{"compound": "BaLu2S4", "space_group": "Pnma", "system": "at 600 K", "method": "r²SCAN", "50% quantile of the κL-weighted phonon frequency distribution [cm^-1]": 41, "90% quantile of the κL-weighted phonon frequency distribution [cm^-1]": 102}
{"compound": "Ca3Rh(CN)3", "space_group": "P63/m", "system": "at 300 K", "method": "r²SCAN", "50% quantile of the κL-weighted phonon frequency distribution [cm^-1]": 50, "90% quantile of the κL-weighted phonon frequency distribution [cm^-1]": 160}
{"compound": "SrRu3O9", "space_group": "P21/m", "system": "at 300 K", "method": "r²SCAN", "50% quantile of the κL-weighted phonon frequency distribution [cm^-1]": 70, "90% quantile of the κL-weighted phonon frequency distribution [cm^-1]": 188}
{"compound": "ZnP2S6", "space_group": "C2/c", "system": "at 300 K", "method": "r²SCAN", "50% quantile of the κL-weighted phonon frequency distribution [cm^-1]": 39, "90% quantile of the κL-weighted phonon frequency distribution [cm^-1]": 121}
{"compound": "Er(SeO3)Cl", "space_group": "Pnma", "system": "at 600 K", "method": "r²SCAN", "50% quantile of the κL-weighted phonon frequency distribution [cm^-1]": 45, "90% quantile of the κL-weighted phonon frequency distribution [cm^-1]": 175}
{"compound": "CaY2ZrO6", "space_group": "R3", "system": "at 600 K", "method": "r²SCAN", "50% quantile of the κL-weighted phonon frequency distribution [cm^-1]": 64, "90% quantile of the κL-weighted phonon frequency distribution [cm^-1]": 164}
{"compound": "Sr6NiRu2O12", "space_group": "C2/m", "system": "at 600 K", "method": "r²SCAN+U", "50% quantile of the κL-weighted phonon frequency distribution [cm^-1]": 56, "90% quantile of the κL-weighted phonon frequency distribution [cm^-1]": 310}
{"compound": "BaSnS3", "space_group": "Pnma", "system": "at 300 K", "method": "r²SCAN+rVV10", "50% quantile of the κL-weighted phonon frequency distribution [cm^-1]": 42, "90% quantile of the κL-weighted phonon frequency distribution [cm^-1]": 102}